We ran transition-state theory on r2SCAN+rVV10 on tricarbonyl(trimethylenemethane)ruthenium adsorbed on 4H-SiC(0001), with one OH on each top Si atom (0.98 nm² cell, gas at 10 Pa) (remark: not checked against measurements; on the hexagonally stacked one of this polytype's two terraces) and found that its log10 of the equilibrium fractional coverage by the intact molecule, ignoring reactions (250 °C) is -9.1.